DFT results

Calculations on iodine trapped by the silicon vacancy in titanium monosilicide [Pnma] (I with 7 Ti and 3 Si neighbors, including Si vacancy formation, chemical potentials from gaseous I2 for I and the pure element for Si) with r2SCAN meta-GGA (remark: not checked against measurements) yield an E_sol (no ZPE) of 4.44 eV and an E_sol (with ZPE) of 4.46 eV. With optB86b-vdW on r2SCAN geometries, we obtain for substitutional vanadium on the ruthenium site in Al3Ru2 [I4/mmm] (chemical-potential range limited by precipitation of the pure elements or by vacancies forming spontaneously, without other compounds as competing phases) (remark: not checked against measurements) a V impurity formation energy in the Ru-rich limit, referenced to bulk V of 1.49 eV and a V impurity formation energy in the Al-rich limit, referenced to bulk V of -0.18 eV. Calculations on the point defect Y_V in vanadium aluminum carbide [P63/mmc] with r2SCAN meta-GGA (remark: not checked against measurements) yield a defect formation energy of dissolved Y, chemical potentials fixed by bulk Y and bulk V of 2.43 eV. With HSE06 on r2SCAN geometries, we obtain for interstitial Zn in amorphous SiBCN containing 8% H (defect charge +2, EF at mid-gap, mean over cells (lowest-energy site in each)) (remark: not checked against measurements; the glass is a bond-switching model; charge or spin leaves the guest in some cells; the guest binds to a flaw of the glass in some cells; the glass settled further in some cells) a formation energy with μ_Zn set to the energy of an isolated Zn atom of -0.34 eV. With PBEsol on r2SCAN geometries, we obtain for interstitial Rh in amorphous La2Si2O7 (defect charge +1, EF at mid-gap, mean over cells (lowest-energy site in each)) (remark: not checked against measurements; a learned potential made the glass; the glass settled further in some cells) a solution energy with bulk rhodium as the reference state of 2.16 eV and a formation energy with μ_Rh set to the energy of an isolated Rh atom of -4.52 eV. With r2SCAN meta-GGA, we obtain for the point defect Cd_Zr in zirconium [P63/mmc] (remark: not checked against measurements) an E_sol(Cd) vs. bulk Cd of -0.16 eV. Calculations on carbon trapped by the silicon vacancy in nickel monosilicide [Pnma] (C coordinated by 5 Ni, vacancy formation energy included, referenced to diamond and elemental Si) with RPBE on rescaled r2SCAN geometries (remark: not checked against measurements) yield an E_sol (no ZPE) of 3.26 eV. With PBEsol on rescaled r2SCAN geometries, we obtain for boron trapped by the niobium vacancy in niobium trialuminide [I4/mmm] (B adjacent to 4 Al and 1 Nb, including the cost of creating the vacancy, B2H6 as B source with H2 as by-product, elemental reservoir for the removed Nb) (remark: not checked against measurements; a site further from the vacancy may bind it more) an E_sol (no ZPE) of 4.38 eV and a solution energy with zero-point vibrational energy (ZPVE) evaluated at the r2SCAN level of 4.04 eV. Calculations on an interstitial Mn atom in porous organosilicate glass (SiCOH) with two methyls per three Si atoms (defect charge +2, EF at mid-gap, mean over cells (lowest-energy site in each)) with DD-PBE0 on r2SCAN geometries (remark: not checked against measurements; the glass is a bond-switching model) yield a formation energy with μ_Mn set to the energy of an isolated Mn atom of -1.74 eV. With r2SCAN meta-GGA, we obtain for chlorine trapped by the titanium vacancy in AlTiN2 [I41/amd] (Cl next to 6 N and 3 Ti and 1 Al, one Al atom moved from its own site to a site of Ti, including the vacancy's formation, Cl taken from HCl with release of H2, removed Ti referred to the pure element) (remark: not checked against measurements) an E_sol (no ZPE) of 8.99 eV and an E_sol (with ZPE) of 9.01 eV. Calculations on the point defect Pd_Zr in zirconium diboride [P6/mmm] (chemical-potential range limited by precipitation of the pure elements or by vacancies forming spontaneously, without other compounds as competing phases) with optB86b-vdW on r2SCAN geometries (remark: not checked against measurements; may not be converged with the cell's size) yield a Pd impurity formation energy in the Zr-rich limit, referenced to bulk Pd of 5.01 eV and a Pd impurity formation energy in the B-rich limit, referenced to bulk Pd of 1.85 eV. With optB86b-vdW on r2SCAN geometries, we obtain for the point defect Zn_V in divanadium nitride [P-31m] (remark: not checked against measurements) a defect formation energy of dissolved Zn, chemical potentials fixed by bulk Zn and bulk V of 2.68 eV. Calculations on the point defect Cd_N in Ta4N5 [I4/m] (lowest-energy inequivalent site) with PBEsol on r2SCAN geometries (remark: not checked against measurements) yield a defect formation energy of dissolved Cd, chemical potentials set by bulk Cd and N2 of 5.49 eV. Calculations on an extra Sn atom in amorphous ZrO2 (charge +1, Fermi level at mid-gap, mean over cells' lowest sites) with DD-PBE0 on r2SCAN geometries (remark: not checked against measurements; a learned potential made the glass; charge or spin leaves the guest in some cells) yield a formation energy with μ_Sn set to the energy of an isolated Sn atom of -1.58 eV. Calculations on the point defect Ta_i in niobium diboride [P6/mmm] with optB86b-vdW on r2SCAN geometries (remark: not checked against measurements) yield an E_sol(Ta) vs. bulk Ta of 11.06 eV. With HSE06 on r2SCAN geometries, we obtain for interstitial Rh in amorphous GeS2 (defect charge -1, EF at mid-gap, mean over cells (lowest-energy site in each)) (remark: not checked against measurements; a learned potential made the glass; the guest binds to a flaw of the glass in some cells) a formation energy with μ_Rh set to the energy of an isolated Rh atom of -4.95 eV. With PBEsol on rescaled r2SCAN geometries, we obtain for the point defect S_i in AlSc [Pm-3m] (most favorable position, S surrounded by 2 Al and 4 Sc atoms, with respect to S in gaseous S2) (remark: not checked against measurements) an E_sol (no ZPE) of -1.22 eV and a solution energy with zero-point vibrational energy (ZPVE) evaluated at the r2SCAN level of -1.17 eV. With optB86b-vdW on r2SCAN geometries, we obtain for the point defect Re_Pt in platinum dialuminide [Fm-3m] (chemical-potential range limited by precipitation of the pure elements or by vacancies forming spontaneously, without other compounds as competing phases) (remark: not checked against measurements) a Re impurity formation energy in the Pt-rich limit, referenced to bulk Re of 3.41 eV and a Re impurity formation energy in the Al-rich limit, referenced to bulk Re of 0.76 eV. Calculations on interstitial P in amorphous MoN (inserted into the largest voids, then relaxed, average over sites) with RPBE on r2SCAN geometries (remark: not checked against measurements; a learned potential made the glass) yield a solution energy with bulk phosphorus as the reference state of 0.52 eV. With PBEsol on r2SCAN geometries, we obtain for the point defect Sb_Nb in niobium [Im-3m] (remark: not checked against measurements) an E_sol(Sb) vs. bulk Sb of -1.04 eV. Calculations on the point defect Be_Ir in iridium monosilicide [Pnma] (chemical-potential range limited by precipitation of the pure elements or by vacancies forming spontaneously, without other compounds as competing phases) with r2SCAN meta-GGA (remark: not checked against measurements) yield a Be impurity formation energy in the Ir-rich limit, referenced to bulk Be of 1.09 eV and a Be impurity formation energy in the Si-rich limit, referenced to bulk Be of -0.37 eV. Calculations on interstitial Ag in amorphous TiO2 (defect charge +1, EF at mid-gap, mean over cells (lowest-energy site in each)) with PBEsol on r2SCAN geometries (remark: not checked against measurements; a learned potential made the glass) yield a solution energy with bulk silver as the reference state of 0.20 eV and a formation energy with μ_Ag set to the energy of an isolated Ag atom of -2.88 eV. Calculations on helium trapped by the silicon vacancy in trinickel silicide [Pm-3m] (12-fold Ni-coordinated He, E_f(V_Si) included, relative to He(g) and removed Si in its elemental phase) with PBEsol on rescaled r2SCAN geometries (remark: not checked against measurements) yield an E_sol (no ZPE) of 5.65 eV and a solution energy with zero-point vibrational energy (ZPVE) evaluated at the r2SCAN level of 5.73 eV. With HSE06 on r2SCAN geometries, we obtain for an extra Y atom in amorphous SiO2 with one OH group to six Si (charge +3, Fermi level at mid-gap, mean over cells' lowest sites) (remark: not checked against measurements; the glass is a bond-switching model) a formation energy with μ_Y set to the energy of an isolated Y atom of -5.25 eV. With RPBE on r2SCAN geometries, we obtain for the point defect Zn_Mo in molybdenum monocarbide [P-6m2] (chemical-potential range limited by precipitation of the pure elements or by vacancies forming spontaneously, without other compounds as competing phases) (remark: not checked against measurements) a Zn impurity formation energy in the Mo-rich limit, referenced to bulk Zn of 4.10 eV and a Zn impurity formation energy in the C-rich limit, referenced to bulk Zn of 3.73 eV. Calculations on the point defect In_Nb in niobium nitride [P-6m2] with r2SCAN meta-GGA (remark: not checked against measurements) yield a defect formation energy of dissolved In, chemical potentials fixed by bulk In and bulk Nb of 5.17 eV. With RPBE on r2SCAN geometries, we obtain for the point defect Li_Al in purple plague [Fm-3m] (chemical-potential range limited by precipitation of the pure elements or by vacancies forming spontaneously, without other compounds as competing phases) (remark: not checked against measurements) a Li impurity formation energy in the Au-rich limit, referenced to bulk Li of -0.64 eV and a Li impurity formation energy in the Al-rich limit, referenced to bulk Li of -0.02 eV. With PBEsol on r2SCAN geometries, we obtain for the point defect Ti_i in niobium disilicide [P6222] (remark: not checked against measurements) an E_sol(Ti) vs. bulk Ti of 3.87 eV. Calculations on Mo on Ir's site in IrO2 [P42/mnm] (rich limits set by the pure elements or spontaneous vacancies, ignoring other compounds) with PBEsol on r2SCAN geometries (remark: not checked against measurements) yield a Mo impurity formation energy in the Ir-rich limit, referenced to bulk Mo of -3.01 eV and a Mo impurity formation energy in the O-rich limit, referenced to bulk Mo of -5.66 eV. Calculations on an extra B atom in amorphous Cu50Zr50 (relaxed from the largest voids, mean over sites) with r2SCAN meta-GGA (remark: not checked against measurements; a learned potential made the glass) yield a solution energy with bulk boron as the reference state of -0.73 eV and a saddle-point solution energy of the lowest-barrier hop vs. bulk B of 0.09 eV. Calculations on the point defect Ni_C in zirconium carbide [Fm-3m] with r2SCAN meta-GGA (remark: not checked against measurements) yield a heat of solution of nickel (references: bulk Ni, diamond-phase carbon) of 3.22 eV. With RPBE on r2SCAN geometries, we obtain for the point defect In_Hf in hafnium carbide [Fm-3m] (chemical-potential range limited by precipitation of the pure elements or by vacancies forming spontaneously, without other compounds as competing phases) (remark: not checked against measurements) an In impurity formation energy in the Hf-rich limit, referenced to bulk In of 5.35 eV and an In impurity formation energy in the C-rich limit, referenced to bulk In of 4.23 eV.